Computed values

MS-B86bl run on TaRuGe (P-6m2) finished: atomic volume = 15 Å³/atom